Computed values

Task: estimate the LAK on r2SCAN geometries result for an O atom (bonded to 2 In and 1 Ga; 3.44 Å from the defect) (the lower in coupling of 2 such) at an O vacancy (charge 0; the missing O was bonded to 1 In and 2 Ga; nearest metals Ga at 2.0 Å, In at 2.0 Å, Ga at 2.7 Å, Ga at 3.2 Å and In at 3.5 Å) in In-Ga-O in the amorphous phase (In:Ga at. ratio 3:1) (remark: such values missed their lab check; a learned potential made the glass).
Answer: ¹⁷O quadrupole coupling constant (C_Q) 3.83 MHz

Q: What does LAK on r2SCAN geometries give for an O atom (bonded to 2 In and 1 Ga; 2.43 Å from the defect) at interstitial H (charge -1; as a hydroxyl; nearest metals Ga at 2.5 Å, In at 2.6 Å, Zn at 2.8 Å, Zn at 2.9 Å and In at 3.1 Å) in non-crystalline InGaZnO4 (remark: such values missed their lab check; a learned potential made the glass; it may ionize in a larger cell; metals trap two of the electrons, and in HSE06 such forms are almost never as stable as charge +1)?
A: The ¹⁷O quadrupole coupling constant (C_Q) is 3.09 MHz.

Task: estimate the r2SCAN result for an O atom (bonded to 2 In and 2 Ga at 1.92 to 2.42 Å) in amorphous In-Ga-Zn oxide (In:Ga:Zn = 1:2:1) (defect-free, quenched sample 4) (remark: such values missed their lab check; a learned potential made the glass).
Answer: ¹⁷O quadrupole coupling constant (C_Q) -2.76 MHz and EFG tensor asymmetry 0.38

Task: estimate the r2SCAN with semicore states result for an O atom (bonded to 2 Ga and 1 Zn at 1.81 to 1.99 Å) in amorphous In-Ga-Zn oxide (In:Ga:Zn = 1:4:1) (defect-free, quenched sample 1) (remark: such values missed their lab check; a learned potential made the glass).
Answer: ¹⁷O quadrupole coupling constant (C_Q) 5.05 MHz

Q: What does LAK on r2SCAN geometries give for an O atom (bonded to 3 In; 2.97 Å from the defect) at an O vacancy (charge +2; the missing O was bonded to 4 In; nearest metals In at 2.0 Å, In at 2.4 Å, In at 2.5 Å, In at 2.7 Å and In at 3.2 Å) in non-crystalline In2O3 (remark: such values missed their lab check; a learned potential made the glass; includes a lasting rearrangement of the glass)?
A: The ¹⁷O quadrupole coupling constant (C_Q) is 4.66 MHz.

Task: estimate the LAK on r2SCAN geometries result for an O atom (bonded to 2 In and 2 Zn; 2.80 Å from the defect) at an O vacancy (charge +2; the missing O was bonded to 2 In and 1 Ga; nearest metals In at 2.2 Å, Ga at 2.7 Å, Zn at 2.7 Å, In at 2.7 Å and Zn at 3.0 Å) in non-crystalline In–Ga–Zn oxide with [In]:[Ga]:[Zn] = 2:1:1 (remark: such values missed their lab check; a learned potential made the glass).
Answer: ¹⁷O quadrupole coupling constant (C_Q) -2.59 MHz

Task: estimate the HSE06 on r2SCAN geometries result for an O atom (neighbours Ga at 1.93 Å (which has 4 O), Zn at 1.94 Å (3 O), Zn at 2.00 Å (4 O), Zn at 2.16 Å (4 O); 2.61 Å from the defect) at an O vacancy (charge +2; the missing O was bonded to 2 In and 2 Zn; nearest metals Zn at 2.3 Å, In at 2.5 Å, Zn at 2.6 Å, In at 3.1 Å and In at 3.3 Å) in non-crystalline In–Ga–Zn oxide with [In]:[Ga]:[Zn] = 4:2:3 (remark: such values missed their lab check; a learned potential made the glass).
Answer: ¹⁷O quadrupole coupling constant (C_Q) 2.06 MHz and EFG tensor asymmetry 0.54

Task: estimate the LAK on r2SCAN geometries result for an O atom (bonded to 2 In and 2 Zn; 2.04 Å from the defect) at an O vacancy holding one H (charge -1; as H on metal; the missing O was bonded to 2 In and 2 Zn; nearest metals In at 1.7 Å, Zn at 1.9 Å, Zn at 2.0 Å, Zn at 2.6 Å and Zn at 3.3 Å) in non-crystalline In–Ga–Zn oxide with [In]:[Ga]:[Zn] = 1:1:2 (remark: such values missed their lab check; a learned potential made the glass; it may ionize in a larger cell; metals trap two of the electrons, and in HSE06 such forms are almost never as stable as charge +1; includes a lasting rearrangement of the glass).
Answer: ¹⁷O quadrupole coupling constant (C_Q) 1.68 MHz

Q: What does HSE06 on r2SCAN geometries give for an O atom (bonded to 3 In and 1 Zn; 2.72 Å from the defect) at interstitial H (charge -1; as H on metal; nearest metals Zn at 1.7 Å, Zn at 1.8 Å, In at 2.2 Å, Zn at 3.3 Å and Zn at 3.3 Å) in In-Zn-O in the amorphous phase (In:Zn at. ratio 1:1) (remark: such values missed their lab check; a learned potential made the glass; usually not the lowest form at this charge; includes a lasting rearrangement of the glass; the sign means little, as η is near 1)?
A: The ¹⁷O quadrupole coupling constant (C_Q) is -2.45 MHz.

Q: What does r2SCAN give for an O atom (bonded to 3 In; to 3 In and 1 Ga without the defect; 2.86 Å from the defect) at an O vacancy (charge +2; the missing O was bonded to 2 In and 2 Zn; nearest metals In at 2.4 Å, Zn at 2.7 Å, In at 2.8 Å, Zn at 3.2 Å and In at 3.6 Å) in amorphous In-Ga-Zn oxide (In:Ga:Zn = 2:1:2) (remark: such values missed their lab check; a learned potential made the glass; includes a lasting rearrangement of the glass)?
A: The ¹⁷O quadrupole coupling constant (C_Q) is 4.31 MHz and the EFG tensor asymmetry is 0.55.

Task: estimate the r2SCAN result for an O atom (bonded to 3 Ga; 3.77 Å from the defect) at an O vacancy holding one H (charge +1; as H on metal; the missing O was bonded to 3 Ga; nearest metals Ga at 1.8 Å, Ga at 2.0 Å, Ga at 2.9 Å, Ga at 3.0 Å and Ga at 3.4 Å) in amorphous Ga2O3 (remark: such values missed their lab check; a learned potential made the glass).
Answer: ¹⁷O quadrupole coupling constant (C_Q) 5.18 MHz and EFG tensor asymmetry 0.75

Task: estimate the LAK on r2SCAN geometries result for an O atom (bonded to 1 Ga and 2 Zn; 2.65 Å from the defect) at an O vacancy holding one H (charge -1; as H on metal; the missing O was bonded to 1 In and 3 Ga; nearest metals Ga at 1.8 Å, Ga at 2.2 Å, In at 2.2 Å, Ga at 2.4 Å and Ga at 3.0 Å) in non-crystalline In–Ga–Zn oxide with [In]:[Ga]:[Zn] = 1:3:2 (remark: such values missed their lab check; a learned potential made the glass; metals trap two of the electrons, and in HSE06 such forms are almost never as stable as charge +1; includes a lasting rearrangement of the glass).
Answer: ¹⁷O quadrupole coupling constant (C_Q) -2.87 MHz

Task: estimate the LAK on r2SCAN geometries result for an O atom (bonded to 4 In; to 3 In without the defect; 3.86 Å from the defect) at an O vacancy (charge 0; the missing O was bonded to 1 In and 2 Ga; nearest metals Ga at 2.0 Å, In at 2.1 Å, Ga at 2.3 Å, In at 2.4 Å and In at 3.2 Å) in amorphous In-Ga oxide (In:Ga = 2:1) (remark: such values missed their lab check; a learned potential made the glass; the sign means little, as η is near 1).
Answer: ¹⁷O quadrupole coupling constant (C_Q) 1.43 MHz

Task: estimate the HSE06 on r2SCAN geometries result for an O atom (bonded to 2 In and 1 Ga at 1.86 to 2.19 Å) in non-crystalline In–Ga–Zn oxide with [In]:[Ga]:[Zn] = 2:2:1 (quenched sample no. 5, free of defects) (remark: such values missed their lab check; a learned potential made the glass).
Answer: ¹⁷O quadrupole coupling constant (C_Q) 4.88 MHz

Q: What does LAK on r2SCAN geometries give for an O atom (bonded to 2 Ga and 1 Zn; 2.88 Å from the defect) at an O vacancy holding one H (charge -1; as H on metal; the missing O was bonded to 2 Ga and 2 Zn; nearest metals Ga at 1.5 Å, Ga at 1.6 Å, Zn at 1.9 Å, Zn at 2.4 Å and Zn at 2.9 Å) in Ga-Zn-O in the amorphous phase (Ga:Zn at. ratio 1:1) (remark: such values missed their lab check; a learned potential made the glass; metals trap two of the electrons, and in HSE06 such forms are almost never as stable as charge +1)?
A: The ¹⁷O quadrupole coupling constant (C_Q) is 5.25 MHz.

Task: estimate the LAK on r2SCAN geometries result for an O atom (bonded to 4 In and 1 Zn; to 3 In and 1 Zn without the defect; 2.88 Å from the defect) at an O vacancy holding one H (charge +1; as H on metal; the missing O was bonded to 3 In and 1 Zn; nearest metals Zn at 2.2 Å, In at 2.2 Å, In at 2.3 Å, In at 2.3 Å and Zn at 3.4 Å) in In-Zn-O in the amorphous phase (In:Zn at. ratio 2:1) (remark: such values missed their lab check; a learned potential made the glass).
Answer: ¹⁷O quadrupole coupling constant (C_Q) -1.95 MHz